Computed values

crystal	space group	method	remark	formation energy [eV per atom]
CsNaIn₂Si₂	P4mm	HSE06 hybrid DFT	-	0.05
Ca₃La₃Rh₃PdPt₂	C2	r2SCAN meta-GGA	-	-0.82
Ta₂W₃Ge	R-3m	r2SCAN meta-GGA	-	-0.04
TaNbSi₂As₂	P4mm	r2SCAN+SOC	-	-0.60
Sr₂AlNbO₆	P4/mmm	DFT (PBEsol)	-	-3.05
HfPd6Cd	P4/mmm	DFT (PBEsol)	-	-0.60
PbGe₃	R3m	HSE06 hybrid DFT	-	0.20
BaCaZnSe₃	Cmcm	DFT (PBEsol)	-	-1.59
Sr2TiRuO6	I4/m	SevenNet-l3i5 (machine-learned potential)	-	-2.47
Mg₂La₂Pd	I4/mmm	DFT (PBEsol)	-	-0.31
BaPdSn2	R-3m	MACE-MPA-0 (machine-learned potential)	-	-0.68
MoTaAlC	P6₃mc	DFT (PBEsol)	-	-0.40
InGa6As4Sb3	Cm	rev-vdW-DF2	doubtful: it includes the strain energy of another functional's geometry	-0.16
Y₂TiInN	P4/mmm	r2SCAN+rVV10	-	-1.14
Ti₄CuZn	P4/mmm	LAK	-	-0.13
NbPd₆Sb	P4/mmm	r2SCAN+SOC	-	-0.37
Au₂HgSnTe₄	I-42m	AM05	doubtful: it includes the strain energy of another functional's geometry	-0.10
LaAgCdSb₂	P3m1	RPA@r2SCAN	-	-0.58
Hf2CdC	R3m	HSE06 hybrid DFT	-	-0.62
Rb₂SiH₆	Fm-3m	AM05	-	-0.27
Li2CaSiSe4	I-4	DFT-LDA	-	-1.07
Hf₂ZrC₃	I4/mmm	HSE06 hybrid DFT	-	-1.04
BeMgSn₂P₄	I-42m	SCAN	-	-0.31
Zr₃BN	R32	SevenNet-0 (machine-learned potential)	-	-0.99